Computed values

Calculations on ScIn2N3 [P3m1] (-1% biaxial strain in the (0001) plane) with r²SCAN yield a total energy per atom referenced to zero strain of 2.963 meV/atom and a direction-averaged in-plane stress σ$_{ip}$ (positive for tension) of -2.910 GPa.
Calculations on Ba$_{4}$RhAsBrCl [#10] (under uniaxial strain of +1% in the [010] direction) with GGA-PBEsol yield a total energy per atom referenced to zero strain of 0.417 meV/atom and a uniaxial tensile stress (negative in compression) of 0.390 GPa.
With DFT-LDA, we obtain for SnGe$_{3}$Si$_{6}$ [#119] (under uniaxial strain of -1% in the [110] direction) a total energy per atom referenced to zero strain of 0.746 meV/atom and a uniaxial tensile stress (negative in compression) of -1.110 GPa.
Calculations on PtAu5 [Cmmm] (-1.2% biaxial strain in the (100) plane) with EAM (force field) yield a total energy per atom referenced to zero strain of 2.270 meV/atom and a direction-averaged in-plane stress σ$_{ip}$ (positive for tension) of -1.276 GPa.
With r²SCAN+rVV10, we obtain for Ga2O3 [Pbcn] (-1% uniaxial strain along [001]) a total energy per atom referenced to zero strain of 0.929 meV/atom and a uniaxial tensile stress (negative in compression) of -3.213 GPa.
With LAK, we obtain for PbGe$_{8}$Si$_{3}$ [#156] (+0.75% [1-100]/[11-20] shear strain) a total energy per atom referenced to zero strain of 0.226 meV/atom and a shear stress σ$_{s}$ of 0.392 GPa.
With rVV10, we obtain for BiSbSeTe$_{2}$ [#10] (under uniaxial strain of +1.5% in the [010] direction) a total energy per atom referenced to zero strain of 1.156 meV/atom and a uniaxial tensile stress (negative in compression) of 0.739 GPa.
Calculations on NH$_{4}$At [#44] (-1% (001) biaxial strain) with r²SCAN yield a total energy per atom referenced to zero strain of 0.218 meV/atom and a direction-averaged in-plane stress σ$_{ip}$ (positive for tension) of -0.206 GPa.
With MACE-MPA-0+D3(BJ) (machine-learned potential), we obtain for Ga$_{3}$PAs$_{2}$ [#156] (under uniaxial strain of +1.5% in the [0001] direction) a total energy per atom referenced to zero strain of 1.933 meV/atom and a uniaxial tensile stress (negative in compression) of 1.880 GPa.
With PET-OMat-S (machine-learned potential), we obtain for 2H-zinc sulphide (+2.25% [0001]/[1-100] shear strain) a total energy per atom referenced to zero strain of 0.956 meV/atom and a shear stress σ$_{s}$ of 0.678 GPa.
Calculations on brownmillerite Sr$_{2}$In$_{2}$O$_{5}$ [#46] (under uniaxial strain of -1% in the [001] direction) with r²SCAN yield a total energy per atom referenced to zero strain of 0.639 meV/atom and a uniaxial tensile stress (negative in compression) of -1.302 GPa.
Calculations on MgZnSSe [R3m] (-0.8% biaxial strain in the (10-10) plane) with optB86b-vdW+U yield a total energy per atom referenced to zero strain of 0.955 meV/atom and a direction-averaged in-plane stress σ$_{ip}$ (positive for tension) of -0.761 GPa.
With r²SCAN, we obtain for Mg$_{6}$GeO$_{8}$ [#225] (-4.5% biaxial strain parallel to (001), zero out-of-plane strain) a total energy per atom referenced to zero strain of 55.35 meV/atom and a direction-averaged in-plane stress σ$_{ip}$ (positive for tension) of -22.28 GPa.
Calculations on MgSnO$_{2}$ [#107] (-0.5% (100) biaxial strain) with r²SCAN+D3(BJ) yield a total energy per atom referenced to zero strain of 0.140 meV/atom and a direction-averaged in-plane stress σ$_{ip}$ (positive for tension) of -0.273 GPa.
Calculations on fct CoPt (under uniaxial strain of -1% in the [001] direction) with SevenNet-l3i5 (machine-learned potential) yield a total energy per atom referenced to zero strain of 0.697 meV/atom and a uniaxial tensile stress (negative in compression) of -1.626 GPa.
With r²SCAN+rVV10, we obtain for lead metaniobate [#12] (-1.5% (001) biaxial strain) a total energy per atom referenced to zero strain of 3.967 meV/atom and a direction-averaged in-plane stress σ$_{ip}$ (positive for tension) of -2.875 GPa.
With r²SCAN, we obtain for Zr$_{3}$GeO$_{8}$ [#121] (-2% (110) biaxial strain) a total energy per atom referenced to zero strain of 10.48 meV/atom and a direction-averaged in-plane stress σ$_{ip}$ (positive for tension) of -7.851 GPa.
Calculations on copper zinc silicon sulfide [#7] (+2.4% biaxial strain parallel to (100), zero out-of-plane strain) with SevenNet-l3i5 (machine-learned potential) yield a total energy per atom referenced to zero strain of 10.47 meV/atom and a direction-averaged in-plane stress σ$_{ip}$ (positive for tension) of 3.612 GPa.
Calculations on zinc-blende HgSe [F-43m] (+1% biaxial strain in the (110) plane) with PBEsol+D3 yield a total energy per atom referenced to zero strain of 0.970 meV/atom and a direction-averaged in-plane stress σ$_{ip}$ (positive for tension) of 0.678 GPa.
Calculations on α-quartz germania [#152] (+1.5% (0001) biaxial strain) with PET-OMAD-S (machine-learned potential) yield a total energy per atom referenced to zero strain of 1.227 meV/atom and a direction-averaged in-plane stress σ$_{ip}$ (positive for tension) of 0.948 GPa.
Calculations on wurtzite SiGe [P63mc] (-2.4% biaxial strain in the (0001) plane) with GFN1-xTB (tight binding) yield a total energy per atom referenced to zero strain of 14.57 meV/atom and a direction-averaged in-plane stress σ$_{ip}$ (positive for tension) of -4.359 GPa.
Calculations on GeSi7 [P-4m2] (+3% biaxial strain in the (001) plane) with r²SCAN yield a total energy per atom referenced to zero strain of 19.42 meV/atom and a direction-averaged in-plane stress σ$_{ip}$ (positive for tension) of 4.934 GPa.
With PET-OMat-S (machine-learned potential), we obtain for calcium peroxide [#63] (-1.5% (001) biaxial strain) a total energy per atom referenced to zero strain of 2.934 meV/atom and a direction-averaged in-plane stress σ$_{ip}$ (positive for tension) of -2.258 GPa.
With GFN1-xTB (tight binding), we obtain for Sn$_{2}$GeSi [#25] (under uniaxial strain of -2.25% in the [010] direction) a total energy per atom referenced to zero strain of 2.799 meV/atom and a uniaxial tensile stress (negative in compression) of -1.452 GPa.
With r²SCAN+rVV10, we obtain for AlN [Fm-3m] (-3% biaxial strain in the (110) plane, other dimensions held) a total energy per atom referenced to zero strain of 37.45 meV/atom and a direction-averaged in-plane stress σ$_{ip}$ (positive for tension) of -25.93 GPa.
With GGA-PBEsol, we obtain for Al$_{2}$SnSe [#122] (+3% (110) biaxial strain) a total energy per atom referenced to zero strain of 14.73 meV/atom and a direction-averaged in-plane stress σ$_{ip}$ (positive for tension) of 2.857 GPa.
Calculations on BeO [F-43m] (+2% biaxial strain in the (110) plane) with r²SCAN yield a total energy per atom referenced to zero strain of 8.372 meV/atom and a direction-averaged in-plane stress σ$_{ip}$ (positive for tension) of 9.992 GPa.
With PET-MAD-S 1.6+D3(BJ) (machine-learned potential), we obtain for cubic gallium antimonide (+2.4% biaxial strain parallel to (111), zero out-of-plane strain) a total energy per atom referenced to zero strain of 12.42 meV/atom and a direction-averaged in-plane stress σ$_{ip}$ (positive for tension) of 2.734 GPa.
Calculations on vanadium monoselenide [#194] (under uniaxial strain of +1% in the [0001] direction) with MACE-MPA-0 (machine-learned potential) (remark: not the ground state) yield a total energy per atom referenced to zero strain of 0.304 meV/atom and a uniaxial tensile stress (negative in compression) of 0.551 GPa.
Calculations on MgZn$_{5}$S$_{2}$Se$_{4}$ [#8] (under uniaxial strain of -1% in the [001] direction) with r²SCAN yield a total energy per atom referenced to zero strain of 0.728 meV/atom and a uniaxial tensile stress (negative in compression) of -1.048 GPa.
Calculations on Cu$_{2}$HgZrSe$_{2}$Te$_{2}$ [#42] (+2% (100) biaxial strain) with PET-OMat-S (machine-learned potential) yield a total energy per atom referenced to zero strain of 4.932 meV/atom and a direction-averaged in-plane stress σ$_{ip}$ (positive for tension) of 1.436 GPa.
With r²SCAN, we obtain for SnSTe [#24] (under uniaxial strain of -3% in the [100] direction) a total energy per atom referenced to zero strain of 1.757 meV/atom and a uniaxial tensile stress (negative in compression) of -0.530 GPa.